Calculated properties

According to the Wannier-Mott model (on r2SCAN's masses and permittivity), SrCaZnBiAs (Cmc21) has an excitonic binding energy E_B from the Mott–Wannier model of 0.007 eV and a Wannier-Mott exciton radius of 92.4 Å. According to the Wannier-Mott model (on r2SCAN's masses and permittivity), delta-NH4Br has an excitonic binding energy E_B from the Mott–Wannier model of 0.381 eV and a Wannier-Mott exciton radius of 6.3 Å. At the the Wannier-Mott model (on r2SCAN's masses and permittivity) level, Li4ZnO3 (I-4m2) shows an excitonic binding energy E_B from the Mott–Wannier model of 0.570 eV and a Wannier-Mott exciton radius of 4.0 Å. According to the Wannier-Mott model (on r2SCAN's masses and permittivity), ThSeS (Pnma) has an excitonic binding energy E_B from the Mott–Wannier model of 0.036 eV and a Wannier-Mott exciton radius of 21.2 Å. At the the Wannier-Mott model (on r2SCAN's masses and permittivity) level, MoAsTe (P63/mmc) shows an excitonic binding energy E_B from the Mott–Wannier model of 0.018 eV and a Wannier-Mott exciton radius of 22.7 Å. According to the Wannier-Mott model (on r2SCAN's masses and permittivity), CaTiN2 (Pmmn) has an excitonic binding energy E_B from the Mott–Wannier model of 0.050 eV and a Wannier-Mott exciton radius of 19.6 Å. At the the Wannier-Mott model (on r2SCAN's masses and permittivity) level, Zn2NCl (I-42d) shows an excitonic binding energy E_B from the Mott–Wannier model of 0.113 eV and a Wannier-Mott exciton radius of 13.9 Å. At the the Wannier-Mott model (on r2SCAN's masses and permittivity) level, Ca3AsP (R-3) shows an excitonic binding energy E_B from the Mott–Wannier model of 0.060 eV and a Wannier-Mott exciton radius of 18.3 Å. According to the Wannier-Mott model (on r2SCAN's masses and permittivity), CdBrF (R-3m) has an excitonic binding energy E_B from the Mott–Wannier model of 0.302 eV and a Wannier-Mott exciton radius of 7.0 Å. At the the Wannier-Mott model (on r2SCAN's masses and permittivity) level, GaGeO2(PO4) (P1) shows an excitonic binding energy E_B from the Mott–Wannier model of 0.791 eV and a Wannier-Mott exciton radius of 3.3 Å. At the the Wannier-Mott model (on r2SCAN's masses and permittivity) level, Li2BaCdAs2 (P3m1) shows an excitonic binding energy E_B from the Mott–Wannier model of 0.009 eV and a Wannier-Mott exciton radius of 82.3 Å. According to the Wannier-Mott model (on r2SCAN's masses and permittivity), Na3HTe (P63/mmc) has an excitonic binding energy E_B from the Mott–Wannier model of 0.219 eV and a Wannier-Mott exciton radius of 7.6 Å.